| crystal | space group | system | method | remark | ²⁹Si principal hyperfine coupling constant (smallest in magnitude) [MHz] | intermediate-magnitude principal value of the ²⁹Si hyperfine tensor [MHz] | largest-magnitude principal component of A(²⁹Si) [MHz] |
|---|---|---|---|---|---|---|---|
| 3C-SiC | F-43m | N on C's site next to a vacancy of Si, 3C polytype, charge -1, spin 1, about C3v symmetry, nucleus: Si with 4 C at 1.88 to 1.89 Å, 4.66 Å from the atom with the most spin, mean of 6 alike | HSE | the isotropic part lacks core polarization | -1.12 | -1.20 | -2.44 |